DFT results

## thortveitite (Sc2Si2O7) in C2/m
DD-r2SCANH results
excess of the least direct gap over the band gap by DD-r2SCANH: 0.20 eV

## BaZnAsF in P4/nmm, #129
DD-r2SCANH with spin-orbit coupling results
excess of the least direct gap over the band gap by DD-r2SCANH: 0.00 eV

## AgCuAl₂Te₄ in I4̄, #82
DD-r2SCANH with spin-orbit coupling results
excess of the least direct gap over the band gap by DD-r2SCANH: 0.00 eV

## CuGa₃P₂Se₂ in P4̄m2, #115
DD-r2SCANH with spin-orbit coupling results
excess of the least direct gap over the band gap by DD-r2SCANH: 0.00 eV

## BaMg₂O₃ in P3̄m1, #164
DD-r2SCANH with spin-orbit coupling results
excess of the least direct gap over the band gap by DD-r2SCANH: 0.37 eV

## CaHI in P4/nmm, #129
DD-r2SCANH with spin-orbit coupling results
excess of the least direct gap over the band gap by DD-r2SCANH: 0.40 eV